Calculated properties

[PBEsol] Al2 Cu2 Hg1 S5 (space group Cc): relative energy vs. the Cm ordering with 68% heteroatomic pairs = 27.49 meV/atom